compound & system & functional & remark & result \\
\hline
pristine NiAl(110) & ordered monolayer of the phosphonic acid C4H11O3P (R-PO(OH)2 → RPO3H* + ½ H2, R = butyl), molecular coverage 4.33 nm⁻², 1 per periodic cell & BEEF-vdW on rev-vdW-DF2 geometries & not checked against measurements & monolayer formation energy per molecule from the uncoated substrate and the vapor (negative values favorable) -2.31 eV; φ (uncoated substrate) 4.93 eV \\
pristine RuAl(110) & ordered monolayer of the alkyne C12H5F17 (R-C≡CH → RCC* + ½ H2, R = 1H,1H,2H,2H-perfluorodecyl), molecular coverage 2.66 nm⁻², 1 per periodic cell & BEEF-vdW on rev-vdW-DF2 geometries & not checked against measurements; r2SCAN+rVV10's magnetism here may be an artefact & monolayer formation energy per molecule from the uncoated substrate and the vapor (negative values favorable) -2.64 eV; φ (uncoated substrate) 4.91 eV \\
clean Au(111) & ordered monolayer of the carboxylic acid C13H10O2 (R-COOH → RCOO* + ½ H2, R = biphenyl-4-yl), molecular coverage 3.92 nm⁻², 2 per periodic cell & optB88-vdW on rev-vdW-DF2 geometries & not checked against measurements; without the herringbone reconstruction & monolayer formation energy per molecule from the uncoated substrate and the vapor (negative values favorable) -0.60 eV \\
pristine GaN(10-10) & ordered monolayer of the thiol C6H5F9S (R-SH → RS* + H*, R = 1H,1H,2H,2H-perfluorohexyl, H* on a surface anion), molecular coverage 2.03 nm⁻², 1 per periodic cell & optB88-vdW on rev-vdW-DF2 geometries & not checked against measurements & monolayer formation energy per molecule from the uncoated substrate and the vapor (negative values favorable) -3.50 eV \\